First-principles data

Task: estimate the PBEsol ΔSCF on r2SCAN+rVV10 geometries result for a surface Ru atom (bonded to 6 Al and 4 Ru, and to Si and Br of the adsorbate; 0.2 Å above the adsorbate-free surface's top heavy atom) beside reacted SiBr4 (split into BrSi (on Ru), 2 × Br (on Al and Ru) and Br (on Ru)) on clean RuAl(110) (θ = 1.00 nm⁻²) (remark: its lab check passed, but had no case like this; other products may be lower).
Answer: core-level Ru 3d5/2 binding-energy shift (relative to the substrate's own line) 0.38 eV